First-principles data

transition-state theory on ωB97M-V//r2SCAN+rVV10 predicts that the reaction CF3COOH → C2O2F3* + H* on amorphous Si₃N₄ with surface densities of 4.3 NH₂ and 4.3 NH per nm² (in-plane cell area 1.16 nm², pressure of the gas 10 Pa) (remark: r2SCAN+rVV10 missed its lab check on sticking probabilities; its edge-sharing tetrahedra may be unusually reactive; no saddle was found; one patch of a glass that a learned potential made; the product can fall back, so it assumes a further step that takes 1 s; the slab has a lower form) has a lg(r_net / s⁻¹) per site, competing pathways excluded, T = 150 °C of 1.4, a lg(r_net / s⁻¹) per site, competing pathways excluded, T = 250 °C of -1.5, a lg(r_net / s⁻¹) per site, competing pathways excluded, T = 350 °C of -3.4 and a lg(r_net / s⁻¹) per site, competing pathways excluded, T = 450 °C of -4.8.
transition-state theory on HSE06-D3(BJ)//r2SCAN+rVV10 gives the reaction [C2H3O2]* + Ru(C6H6)(chd) → [C2H3O2]Ru(C6H6)* + chd (Ru(C6H6)(chd) = (benzene)(1,3-cyclohexadiene)ruthenium) at a full inhibitor layer of acetic acid (bound by AcOH + OH* → C2H3O2* + H2O; 0.7 per nm²) on methylated a-SiO₂ slab modeling SiOCH, bearing 2.8 Si-CH₃ groups and 1.4 OH groups per nm² (in-plane cell area 1.45 nm², pressure of the gas 10 Pa) (remark: not checked against measurements; from a constrained structure, not a true saddle; one patch of a glass that a learned potential made; the products lie above the transition state; the separated products may be too high; the slab may have a lower form; with estimated vibrations) a lg(r_net / s⁻¹) per site, competing pathways excluded, T = 150 °C of -35.2, a lg(r_net / s⁻¹) per site, competing pathways excluded, T = 250 °C of -28.4 and a lg(r_net / s⁻¹) per site, competing pathways excluded, T = 350 °C of -24.1.
transition-state theory on r2SCAN+rVV10 gives the reaction Mo(NtBu)2(NMe2)2 → Mo(NtBu)2(NMe2)* + NMe2* (Mo(NtBu)2(NMe2)2 = bis(tert-butylimido)bis(dimethylamido)molybdenum) at a full inhibitor layer of ethanol (bound by EtOH → C2H5O* + ½ H2; 6.7 per nm²), less one molecule per cell, on clean TiN(100) surface (in-plane cell area 1.78 nm², pressure of the gas 10 Pa) (remark: not checked against measurements; a product has no bond to the surface, and might desorb; the product can fall back, so it assumes a further step that takes 1 s; with estimated vibrations) a lg(r_net / s⁻¹) per site, competing pathways excluded, T = 150 °C of -23.4, a lg(r_net / s⁻¹) per site, competing pathways excluded, T = 250 °C of -22.6 and a lg(r_net / s⁻¹) per site, competing pathways excluded, T = 350 °C of -22.0.
transition-state theory on rev-vdW-DF2//r2SCAN+rVV10 gives the reaction C2H5S* + H2 → C2H6S + H* at a full inhibitor layer of diethyl sulfide (bound by Et2S → C2H5S* + C2H5*; 2.6 per nm²) on clean molybdenum (110) surface (in-plane cell area 1.54 nm², pressure of the gas 10 Pa) (remark: r2SCAN+rVV10 missed its lab check on layers' densities and losses; the loss may only thin the layer; the reference surface relaxed to a lower form; the saddle may be that of another motion) a lg(r_net / s⁻¹) per site, competing pathways excluded, T = 150 °C of -17.3, a lg(r_net / s⁻¹) per site, competing pathways excluded, T = 250 °C of -10.9, a lg(r_net / s⁻¹) per site, competing pathways excluded, T = 350 °C of -7.8 and a lg(r_net / s⁻¹) per site, competing pathways excluded, T = 450 °C of -5.8.